compound & symmetry & case & method & remark & result \\
\hline
LaAu$_2$In$_2$ & I4/mmm & - & GGA-PBEsol & without LO-TO splitting & top zone-centre optical mode 158 1/cm \\
ScTa$_8$ & I4/mmm & - & r²SCAN & - & density of states N(E) averaged over approximately E$_F$ ± 0.4 eV 1.323 states/eV per atom \\
Ti$_4$SiC$_2$S(11$\bar{2}$0) & P$\bar{6}$m2 & 4.6 Å film & r²SCAN & - & density of states N(E) averaged over approximately E$_F$ ± 0.2 eV 0.418 states/eV per atom \\
Ag$_2$AlGaSTe$_3$ & P1 & - & rSCAN & doubtful: it includes the strain energy of another functional's geometry & formation enthalpy -0.47 eV atom⁻¹ \\